When Mg hopping along the coincidence-site interface of Cu(111) with Si-terminated cubic 3C-SiC(111) (matched at 13:9 surface cells, rotated by 13.9°, SiC strained by -1.4% and -1.4%) is calculated with DFT (r2SCAN) (remark: this method missed its lab check; an idealized interface), the Em(Mg_Cu–V_Cu) along [-101] is 0.94 eV and the Em(Mg_Cu–V_Cu) along [1-21] is 0.94 eV.